Compound; Symmetry; Method; Remark; Result
BaCrSeO6; C2; r2SCAN and HSE06; -; "ε∞ 3.86; ionic dielectric constant 8.73; RI 1.96; optical birefringence 0.315; reflectance in the transparent region below the gap 0.106; clamped-ion polarisability 14.4 Å³ per formula unit"
Bi2Cu5B4O14; P-1, no. 2; HSE06; -; "ε∞ 3.74; RI 1.93; optical birefringence 0.176; reflectance in the transparent region below the gap 0.101; clamped-ion polarisability 34.0 Å³ per formula unit"
Sr3(AsO4)2; R-3m, no. 166; HSE06; -; "ε∞ 3.06; RI 1.75; optical birefringence 0.018; reflectance in the transparent region below the gap 0.074; clamped-ion polarisability 17.6 Å³ per formula unit"
Li5NBr2; Immm, no. 71; r2SCAN; -; "ε∞ 3.45; ionic dielectric constant 4.21; RI 1.86; optical birefringence 0.028; reflectance in the transparent region below the gap 0.090; clamped-ion polarisability 14.7 Å³ per formula unit"
In2AlAs3; I-4m2, no. 119; HSE06; -; "ε∞ 10.1; RI 3.17; optical birefringence 0.010; reflectance in the transparent region below the gap 0.271; clamped-ion polarisability 28.2 Å³ per formula unit"
LaAg2InF8; P2/m, no. 10; r2SCAN; has imaginary modes; "ε∞ 2.68; RI 1.64; optical birefringence 0.008; reflectance in the transparent region below the gap 0.058; clamped-ion polarisability 15.1 Å³ per formula unit; highest polar LO phonon frequency 434 cm⁻¹"
BiSbS3; Pnma, no. 62; HSE06; -; "ε∞ 11.0; RI 3.31; optical birefringence 0.664; reflectance in the transparent region below the gap 0.287; clamped-ion polarisability 22.7 Å³ per formula unit"
CrP2O6; C2/c, no. 15; r2SCAN+U and HSE06; -; "ε∞ 2.74; ionic dielectric constant 3.27; RI 1.66; optical birefringence 0.018; reflectance in the transparent region below the gap 0.061; clamped-ion polarisability 9.43 Å³ per formula unit"